Computed values

## KPbTbBr₆ [P3̄1c, #163]
r²SCAN+rVV10 results
remark: 4f levels left out
calculated band gap including spin-orbit coupling: 3.65 eV
calculated minimum vertical band gap in the presence of SOC: 3.69 eV

## Rb2LaNpS4 [P2/m]
r²SCAN+rVV10 results
calculated band gap including spin-orbit coupling: 0.71 eV

## Ac₂CuIrO₈ [P1̄, #2]
r2SCAN meta-GGA results
calculated band gap including spin-orbit coupling: 0.12 eV

## Na₂SrPaS₄ [I4̄m2, #119]
r²SCAN+rVV10 results
calculated band gap including spin-orbit coupling: 0.60 eV